First-principles data

Task: estimate the DFT-r2SCAN result for an In atom (bonded to 5 O; to 6 O without the defect; 2.68 Å from the defect) at an O vacancy (charge +2; the missing O was bonded to 2 In and 2 Zn; nearest metals Zn at 2.2 Å, In at 2.5 Å, Zn at 2.6 Å, In at 2.7 Å and Zn at 3.6 Å) in amorphous 3:1:1 indium-gallium-zinc oxide (remark: not checked against measurements; a learned potential made the glass; without the cell's charged background, about 0.2 eV higher per unit of positive charge; with the core hole its sign may differ).
Answer: initial-state contribution to the In 1s binding energy shift from the average over In atoms in the defect-free film 0.24 eV and defect-induced initial-state shift in the In 1s binding energy of the same atom 0.16 eV

Task: estimate the DFT-HSE06 result for B on Si's site with added H near the interface of pseudomorphic Si0.75Ge0.25 on Si(001) (distance from interface 1 into the Si0.75Ge0.25: 7.6 Å) (remark: one site in one model).
Answer: net spin moment, q = 0 0.00 μ_B

Q: What does DFT-r2SCAN give for an O atom (bonded to 1 In and 2 Ga; 3.80 Å from the defect) at interstitial H (charge +1; as a hydroxyl; nearest metals Ga at 2.4 Å, Ga at 2.6 Å, In at 2.6 Å, Zn at 2.8 Å and In at 3.3 Å) in amorphous 1:4:1 indium-gallium-zinc oxide (remark: such values missed their lab check; a learned potential made the glass; includes a lasting rearrangement of the glass)?
A: The C_Q(¹⁷O) is 4.87 MHz and the η (EFG) is 0.22.

Task: estimate the ωB97M-V/SMD//B3LYP-D4 result for the second transition state in the aqueous cleavage of the Ga-As bond of Ga(OH)2(H2O)-AsH2 (a cluster model of GaAs) by HF (2 further explicit waters, etchant at 1 mol/L, a path on which the metal first binds the new group; at this point: 3 H transfers).
Answer: bond order (Wiberg) of the Ga–As linkage to the departing fragment 0.80, IAO charge on the central Ga atom 1.18 e and intrinsic atomic orbital (IAO) charge of the departing arsenic 0.11 e